Computed values

Crystal, Space group, Case, Method, Remark, Result, experiment
monoclinic Cu8Sn3, "C2/m, monoclinic", on the lattice of Ag8Sn3, HSE06, -, calculated band gap 0.0 eV, -
rhombohedral La2PtNi3, "R-3m, rhombohedral", -, WC, -, V/N 17 Å^3/atom, -
beta-cristobalite SiO2, "I-42d, tetragonal", -1.2% biaxial strain in the (100) plane, r2SCAN, -, strain energy per atom 1.910 meV/atom; mean in-plane normal stress in the tension-positive convention -1.236 GPa, -
triclinic Hf3TiRh4Si4, "P-1, triclinic", -, HSE12, -, calculated band gap 0.0 eV, -
HfZrTi2Se8, -, two-dimensional (2D) nanosheet, MS2, -, ionization energy 5.5 eV, -
Y3AlTe6, R-3, at 1 GPa, LDA, -, calculated band gap 0.3 eV, -
orthorhombic FeCo4Pt6Ni, "Pmm2, orthorhombic", -, HSE06, doubtful: the cell isn't fully relaxed, electronic density of states near the Fermi level (within about 0.4 eV) 0.296 states/eV per atom; spin polarization P close to the Fermi level -31.59 %; largest local magnetic moment (spin contribution) 3.644 μB, -
Ta2VPd9, P4/mmm, -, PBEsol+DMFT, -, largest persistent d-electron local moment in the paramagnet 3.130 μB; max. instantaneous d moment 3.306 μB, -
monoclinic I2Br, "C2, monoclinic", -0.5% uniaxial strain along [100], SOGGA, doubtful, hole effective mass (harmonic mean over directions) 0.965 m_0, -
cubic KPN2, "Fd-3m, cubic", -, PET-MAD-S 1.6+D3(BJ) (machine-learned potential), -, lowest zone-center optical phonon frequency (negative if imaginary) -200.7 1/cm, -
rhombohedral MnFeF6, "R-3, rhombohedral", -, PBEsol, not the ground state, S-wave velocity of the polycrystalline material 2.687 km/s; θ_D^el 360.9 K, -
trigonal Au2In2Sb, "P-3m1, trigonal", +1% biaxial strain in the (0001) plane, PBEsol+D3, doubtful, electronic density of states near the Fermi level (within about 0.2 eV) 0.397 states/eV per atom, -
trigonal HfZrSi2C4, "P3m1, trigonal", -, PET-OMAD-S (machine-learned potential), -, V/N 13 Å^3/atom, -
cubic ScIrCoGe, "F-43m, cubic", -, v2-sregTM, -, electronic density of states near the Fermi level (within about 0.2 eV) 0.308 states/eV per atom; mean Fermi velocity ⟨v_F⟩ 4.877 10⁵ m/s; spin polarization P close to the Fermi level 86.22 %; largest local magnetic moment (spin contribution) 1.152 μB, -
cubic Pd6Cu2B, "Fm-3m, cubic", +2% biaxial strain in the (001) plane, r2SCAN, -, V/N 14 Å^3/atom, -
rhombohedral Zr3TaCr8, "R3m, rhombohedral", -, r2SCAN, -, electronic density of states near the Fermi level (within about 0.4 eV) 0.640 states/eV per atom, -
hexagonal Hf3Zr3GeSi2, "P-62m, hexagonal", +0.5% biaxial strain in the (11-20) plane, r2SCAN+SOC, doubtful, electronic density of states near the Fermi level (within about 0.2 eV) 0.502 states/eV per atom, -
tetragonal Ti3Fe4Ga, "P4/mmm, tetragonal", +1.5% biaxial strain in the (001) plane, PBEsol, -, strain energy per atom 6.750 meV/atom; mean in-plane normal stress in the tension-positive convention 6.196 GPa, -
Ni3Te4, C2/m, -, r2SCAN, -, density 8.007 g/cm3; average nearest-neighbor distance 2.606 Å; lattice constant a 12.64 Å; cell parameter along the b axis 3.955 Å; unit-cell edge length c 6.713 Å; β (conventional cell) 122.0 deg, -
RhCo3Ag3Cu, P-4m2, -1.5% biaxial strain in the (110) plane, r2SCAN, -, calculated band gap 0.0 eV, -
cubic TaAl3, "Fm-3m, cubic", -, PBEsol+SOC, -, calculated band gap 0.0 eV, "TaAl3 (I4/mmm): band gap = 0 eV (metallic, no gap)"
tetragonal RuNiAl2, "P4/mmm, tetragonal", -, HSE06, -, C13 108.0 GPa; C33 363.6 GPa; C44 110.6 GPa; Poisson's ratio ν_H in the Hill approximation 0.251; v_L (polycrystal) 6.994 km/s; S-wave velocity of the polycrystalline material 4.035 km/s, -
cubic TiRuRhB, "F-43m, cubic", -, r2SCAN, -, ΔH_f -0.4 eV/atom, -
monoclinic Se2S, "P21, monoclinic", -, HSE06+D3, -, calculated band gap 2.6 eV, -
orthorhombic HfNb6C2N5, "Imm2, orthorhombic", -, TM, -, ΔH_f -1.1 eV/atom, -
rhombohedral Sc2MoS, "R-3m, rhombohedral", -, SevenNet-l3i5 (machine-learned potential), -, lowest zone-center optical phonon frequency (negative if imaginary) -81.74 1/cm, -
tetragonal WO3, "P-421m, tetragonal", -2.4% uniaxial strain along [001], optB88-vdW, doubtful: the cell's symmetry or starting geometry may have kept it from a lower structure, calculated band gap 1.3 eV, unstrained WO3 (monoclinic): band gap = 2.6 eV (approximate value)
hexagonal Nb3GeO6, "P6322, hexagonal", +1.6% biaxial strain in the (0001) plane, optPBE-vdW, -, V/N 14 Å^3/atom, -
NbPt8, I4/mmm, -, r2SCAN, -, electronic density of states near the Fermi level (within about 0.2 eV) 0.847 states/eV per atom, -
Ag2Zn2AlGaSe6, P1, -, PBEsol, -, ΔH_f -0.5 eV/atom, -
tetragonal Sc5Co4Pb, "P4/mmm, tetragonal", -, PBEsol, -, ΔH_f -0.4 eV/atom, -
rhombohedral YIn3B4O12, "R32, rhombohedral", at 16 GPa, r2SCAN, -, electron band mass 0.51 m_0, -